Computed values

At the r2SCAN level, CdZn<sub>3</sub>Se<sub>4</sub> (Pmm2) shows a formation energy of -0.82 eV per atom.